Computed values

## tetragonal AlIr4Ti5 (P4/mmm)
vdW-DF results
density of states N(E) averaged over approximately E_F ± 0.2 eV: 1.059 states/eV per atom

## Ti3Mo3Ge2Si (P-62m), +2% uniaxial strain along [0001]
DFT-HSE06 results
density of states N(E) averaged over approximately E_F ± 0.2 eV: 0.579 states/eV per atom
energy difference ΔE with respect to the unstrained lattice: 4.181 meV per atom
uniaxial stress σ (positive in tension): 4.439 GPa

## hexagonal Cu2Ti (P6/mmm), on the lattice of TiAg2
optB88-vdW results
density of states N(E) averaged over approximately E_F ± 0.2 eV: 1.031 states/eV per atom
Fermi-surface average of v_F: 3.123 10⁵ m/s

## cubic Ni5Ta (F-43m), -2.4% uniaxial strain along [111]
optB88-vdW results
density of states N(E) averaged over approximately E_F ± 0.2 eV: 0.722 states/eV per atom

## tetragonal CaPPd2Sb (I4mm)
DFT-HSE06 results
density of states N(E) averaged over approximately E_F ± 0.2 eV: 0.299 states/eV per atom

## orthorhombic AlCuGaTi (Pmmm)
DFT (LDA) results
density of states N(E) averaged over approximately E_F ± 0.2 eV: 0.423 states/eV per atom
Fermi-surface average of v_F: 4.735 10⁵ m/s

## TiAuIn2 (P4/mmm)
DFT-HSE06 results
density of states N(E) averaged over approximately E_F ± 0.2 eV: 0.462 states/eV per atom
Fermi-surface average of v_F: 5.237 10⁵ m/s

## cubic Ag7Sn (Fm-3m), +1.5% biaxial strain in the (111) plane
DFT-HSE06 results
density of states N(E) averaged over approximately E_F ± 0.2 eV: 0.265 states/eV per atom
energy difference ΔE with respect to the unstrained lattice: 3.432 meV per atom
average in-plane stress (tensile positive): 1.932 GPa

## tetragonal Al2WZn (I-4m2), +2% biaxial strain in the (001) plane, other dimensions held
DFT-r2SCAN results
density of states N(E) averaged over approximately E_F ± 0.2 eV: 0.129 states/eV per atom
energy difference ΔE with respect to the unstrained lattice: 14.18 meV per atom
average in-plane stress (tensile positive): 7.457 GPa

## tetragonal CuHfRuSi2 (I-4m2), +2.25% biaxial strain in the (001) plane, other dimensions held
DFT-PBEsol results
density of states N(E) averaged over approximately E_F ± 0.2 eV: 0.666 states/eV per atom
energy difference ΔE with respect to the unstrained lattice: 17.06 meV per atom
average in-plane stress (tensile positive): 8.018 GPa

## cubic dicopper antimonide (Cu2Sb) (Fm-3m)
HSEsol results
density of states N(E) averaged over approximately E_F ± 0.2 eV: 0.295 states/eV per atom
Fermi-surface average of v_F: 11.53 10⁵ m/s

## orthorhombic Al3Cu2NiScY2 (Amm2)
vdW-DF3-opt2 results
density of states N(E) averaged over approximately E_F ± 0.2 eV: 0.799 states/eV per atom